At the r2SCAN+U level, Zn3MoO6 (R3) shows a calculated band gap of 2.15 eV.

At the HSE level, Sn2SbTe2 (Pmn21) (remark: without spin-orbit coupling) shows a calculated band gap of 0.08 eV.

At the HSE level, ZnSiS<sub>3</sub> (C222<sub>1</sub>) shows a calculated band gap of 4.16 eV.

In experiments on AsSe (amorphous), the optical gap is 1.55 eV (298 K, photon energy where absorption coefficient is about 8 cm-1, optical transmission). According to rev-vdW-DF2, arsenic monoselenide (AsSe) (Cmcm) has a calculated band gap of 0.00 eV.